Simulation summary

DFT (LDA) run on Bi2Te3, sheet, +2.25% biaxial strain in its plane finished: strain energy per atom = 7.747 meV/atom, average in-plane stress (tensile positive) = 1.607 N/m
PBE+D3(BJ) run on ScTaCl8 (P2), +1% biaxial strain in the (001) plane finished: strain energy per atom = 0.564 meV/atom, average of the two in-plane principal stresses (tension taken as positive) = 0.327 GPa
Stillinger-Weber (force field) run on orthorhombic CdHgZnTe3 (Imm2), -1.5% (001) biaxial strain finished: strain energy per atom = 2.942 meV/atom, average of the two in-plane principal stresses (tension taken as positive) = -0.988 GPa
DFT (PBEsol) run on monoclinic cobalt aluminide (CoAl) (Cm), -2% (010) biaxial strain (remark: doubtful) finished: strain energy per atom = 9.308 meV/atom
MACE-MPA-0 (machine-learned potential) run on rhombohedral Sc2InGaO6 (R3), -1.5% [11-20] uniaxial strain finished: strain energy per atom = 1.677 meV/atom, uniaxial normal stress (compression negative) = -2.961 GPa
PET-OMat-S (machine-learned potential) run on Si7Ge3Sn4 (Imm2), +1.5% uniaxial strain along [010] finished: strain energy per atom = 1.699 meV/atom, uniaxial normal stress (compression negative) = 1.426 GPa
DFT (PBEsol) run on Ir3Co5 (Fmm2), -2.4% biaxial strain in the (100) plane (remark: doubtful) finished: strain energy per atom = 23.98 meV/atom
DFT (LDA) run on BiSb3S6, sheet, +0.8% biaxial strain in its plane finished: strain energy per atom = 0.609 meV/atom, average in-plane stress (tensile positive) = 0.668 N/m